Calculated properties

MgCaSrP2, thin film exposing the (110) face, around 8 Å in thickness, indices relative to the ordered structure's axes; hybrid DFT (HSE06); calculated band gap: 1.44 eV
TlNaCs2F6 (space group Fm-3m), neutral native Na interstitial, 40-atom simulation cell, with respect to the elemental phases; r2SCAN+D3(BJ)-ATM; formation energy: -0.04 eV
Sn2SiGe2 (space group P1); TM (remark: doubtful: the average over energy may be far from the value at the Fermi level itself, and can even change the other way); density of states within about 0.4 eV of the Fermi level: 0.097 states/eV per atom
KO3I (space group P21/m), (010) face, film thickness 12.7 Å; DFT-PBEsol; mean distance to the nearest neighbour: 1.978 Å; distance between the film's outermost nuclei: 11.30 Å; shortest distance between two atoms: 1.809 Å
Y5SiSe4 (space group I4/m), (100) face, film thickness 13.6 Å; DFT (r2SCAN); surface energy: 1.01 J/m²
MoTiV2S8 (space group Pmm2), Pb substitutional on vanadium (site 2 of 2), substituted fraction x = 1/4; r2SCAN+rVV10; substitution energy: 5.61 eV
Al2Te3 (space group Cc), (010) surface, 6.3 Å film; sX-LDA; ionization potential: 5.70 eV
SbTeBr (space group P3m1); LAK; mean electron effective mass: 0.20 electron masses
Co2Fe9Mn (space group P4/mmm), neutral vacant Fe site (site 1 of 4), 24-atom supercell; DFT-PBEsol; density of states within about 0.4 eV of the Fermi level: 0.986 states/eV per atom; spin polarisation near the Fermi level: 13.07 %; net spin moment of the cell: 47.49 μB; largest spin moment on one atom: 2.651 μB
Ga3In2P4As (space group Cm); sX-LDA; calculated widest gap near the Fermi level: 0.667 eV; calculated gap between filled and empty levels: 0.667 eV
Cd8SSeTe6 (space group R3m); hybrid DFT (HSE06); calculated widest gap near the Fermi level: 1.111 eV; calculated gap between filled and empty levels: 1.111 eV
CuBa2O2F (space group R-3m); sX-LDA; calculated widest gap near the Fermi level: 3.827 eV; calculated gap between filled and empty levels: 3.827 eV
Zn4HgMgS6 (space group P3m1), neutral vacant S site (site 2 of 6), 36-atom supercell; hybrid DFT (HSE06); mean outward shift of the defect site's first shell of neighbours: -0.079 Å; largest shift of a host atom: 0.700 Å
Ga4Cu3La2Ge (space group P-4m2), neutral Ge antisite on the Cu site (4-fold site), 40-atom supercell; r2SCAN+SOC; density of states within about 0.4 eV of the Fermi level: 0.350 states/eV per atom
HgK2Rb2P2 (space group R-3m), Al substitutional on Hg, substituted fraction x = 1/4; DFT (r2SCAN) (remark: doubtful: the moment doesn't fit the electron count, so bands are partly filled on this k-mesh); calculated widest gap near the Fermi level: 0.772 eV; calculated gap between filled and empty levels: 0.000 eV
Pt4MoW (space group P4/mmm); DFT-PBEsol; density of states within about 0.2 eV of the Fermi level: 0.656 states/eV per atom; shear modulus (Hill average): 128.8 GPa; Young's modulus (Hill average): 336.5 GPa; elastic constant C11: 532.1 GPa; elastic constant C12: 121.4 GPa; elastic constant C13: 211.6 GPa